amorphous SiO₂ surface bearing 4.1 OH groups per nm², reaction O-H* + Ru(tmm)(CO)3 → O-Ru(CO)3(tmm·H)* (Ru(tmm)(CO)3 = tricarbonyl(trimethylenemethane)ruthenium) at a full inhibitor layer of (tert-butyl)(dimethylamino)dimethylsilane (bound by SiMe2(tBu)(NMe2) + H* → SiC6H15* + C2H7N; 2.1 per nm²), less one molecule per cell,, 1.45 nm² cell / ωB97M-V//r2SCAN+rVV10 (remark: not checked against measurements; from a constrained structure, not a true saddle; one patch of a glass that a learned potential made; the slab has a lower form) / energy of the transition state with respect to the separated reactants: 0.62 eV / activation barrier from the adsorbed state: 1.36 eV / shift of the transition-state energy by the inhibitor, inhibited less uninhibited surface, each at its best site: 0.49 eV